## α-quartz SiO2, sulfur substitutional on oxygen paired with a zirconium substitutional on silicon, charge 0
DFT (r2SCAN) results
mean Bader charge per atom for 2 O atoms lying 2.4 Å from the defect center: -1.44 e
Bader effective charge of an individual O atom at a distance of 2.7 Å from the defect center: -1.44 e
Bader effective charge of an individual Si atom at a distance of 2.7 Å from the defect center: 3.12 e
mean Bader charge per atom for 2 O atoms lying 3.3 Å from the defect center: -1.62 e
Bader effective charge of an individual Si atom at a distance of 3.3 Å from the defect center: 3.22 e
Bader effective charge of an individual Si atom at a distance of 3.5 Å from the defect center: 3.22 e